Simulation summary

1. NaTaN₂ (R-3m), (10-14) surface plane: r2SCAN surface energy 0.92 J/m²
2. B2 RhIn, (211) surface plane: r2SCAN surface energy 1.36 J/m²
3. Bi₁₅Sc₁₆HfS₄₈ (R3), (01-12) surface plane: r2SCAN surface energy 0.38 J/m²
4. PtAs (P6₃/mmc), (20-23) surface plane: r2SCAN surface energy 0.59 J/m²